Simulation summary

AgCu2PS4(010)/As2Te3(001) junction / r2SCAN+rVV10 with HSE06 band edges / barrier height for holes going from AgCu2PS4 to As2Te3 -0.950 eV / barrier height for electrons going from As2Te3 to AgCu2PS4 0.879 eV
PtS(101)/monoclinic BiVO4(010) junction / r2SCAN+rVV10 with HSE06 band edges / barrier height for holes going from PtS to BiVO4 1.96 eV / barrier height for electrons going from BiVO4 to PtS 0.388 eV
cubic ZnS(110)/cubic LaAlO3(110) junction / r2SCAN+rVV10 with HSE06 band edges / barrier height for holes going from ZnS to LaAlO3 2.07 eV / barrier height for electrons going from LaAlO3 to ZnS 0.605 eV
R-3c IrF3(0001) on P3121 AlPO4(0001) / r2SCAN+rVV10 with HSE06 band edges / barrier height for holes going from IrF3 to AlPO4 2.35 eV / barrier height for electrons going from AlPO4 to IrF3 -2.26 eV
As2Se3(010)/La2Zr2O7(110) junction / r2SCAN+rVV10 with HSE06 band edges / barrier height for holes going from As2Se3 to La2Zr2O7 1.28 eV / barrier height for electrons going from La2Zr2O7 to As2Se3 -2.30 eV
Pbcm PbO(100) on P63/mmc WSe2(0001) / r2SCAN+rVV10 with HSE06 band edges / barrier height for holes going from PbO to WSe2 -0.521 eV / barrier height for electrons going from WSe2 to PbO 0.963 eV
ScAlN2(110) [wurtzite (10-10)]/GaAs(110) junction / r2SCAN+rVV10 with HSE06 band edges / barrier height for holes going from ScAlN2 to GaAs -1.48 eV / barrier height for electrons going from GaAs to ScAlN2 1.42 eV
P63/mmc InSe(0001) on Fm-3m SnTe(111) / r2SCAN+rVV10 with HSE06 band edges / barrier height for holes going from InSe to SnTe -1.60 eV / barrier height for electrons going from SnTe to InSe -0.738 eV